First-principles data

Hf2ZrSe6 [C2/m] | r2SCAN+rVV10 | main component Vzz of the EFG tensor at Hf: -5.09 ×10²¹ V/m² | η of the EFG at Hf: 0.05 | magnitude of the Hf quadrupole coupling constant: 415 MHz | frequency of the uppermost Hf NQR line: 88.9 MHz | main component Vzz of the EFG tensor at Zr: -2.04 ×10²¹ V/m² | η of the EFG at Zr: 0.05
NbMn3Rh4 [P4/mmm] | r2SCAN | main component Vzz of the EFG tensor at Nb: -0.08 ×10²¹ V/m² | η of the EFG at Nb: 0.00 | magnitude of the Nb quadrupole coupling constant: 0.614 MHz | frequency of the uppermost Nb NQR line: 0.102 MHz | main component Vzz of the EFG tensor at Rh: 3.29 ×10²¹ V/m² | η of the EFG at Rh: 0.82
TiSn2V2S6 [C2/m] | r2SCAN | main component Vzz of the EFG tensor at V: -3.79 ×10²¹ V/m² | η of the EFG at V: 0.37 | magnitude of the V quadrupole coupling constant: 4.77 MHz | frequency of the uppermost V NQR line: 1.01 MHz
CaAl2Br8 [C2/m] | r2SCAN+rVV10 | main component Vzz of the EFG tensor at Ca: -1.13 ×10²¹ V/m² | η of the EFG at Ca: 0.47 | magnitude of the Ca quadrupole coupling constant: 1.12 MHz | frequency of the uppermost Ca NQR line: 0.234 MHz | main component Vzz of the EFG tensor at Al: -1.35 ×10²¹ V/m² | η of the EFG at Al: 0.27
BaCaTc2O8 [P-3m1] | r2SCAN | main component Vzz of the EFG tensor at Ba: -19.4 ×10²¹ V/m² | η of the EFG at Ba: 0.02 | magnitude of the Ba quadrupole coupling constant: 111 MHz | frequency of the uppermost Ba NQR line: 55.4 MHz | main component Vzz of the EFG tensor at Ca: -2.91 ×10²¹ V/m² | η of the EFG at Ca: 0.06
SrAg5Al7 [Imm2] | r2SCAN | main component Vzz of the EFG tensor at Sr: -0.84 ×10²¹ V/m² | η of the EFG at Sr: 0.10 | magnitude of the Sr quadrupole coupling constant: 6.16 MHz | frequency of the uppermost Sr NQR line: 1.03 MHz
SrGaGe [P-6m2] | r2SCAN | main component Vzz of the EFG tensor at Sr: 1.78 ×10²¹ V/m² | η of the EFG at Sr: 0.00 | magnitude of the Sr quadrupole coupling constant: 13.1 MHz | frequency of the uppermost Sr NQR line: 2.19 MHz | main component Vzz of the EFG tensor at Ga: -1.19 ×10²¹ V/m² | η of the EFG at Ga: 0.00
CuSb2Xe4F20 [I-4] | r2SCAN+U+rVV10 | main component Vzz of the EFG tensor at Cu: -25.2 ×10²¹ V/m² | η of the EFG at Cu: 0.00 | magnitude of the Cu quadrupole coupling constant: 134 MHz | frequency of the uppermost Cu NQR line: 66.9 MHz | main component Vzz of the EFG tensor at Xe: 255 ×10²¹ V/m² | η of the EFG at Xe: 0.01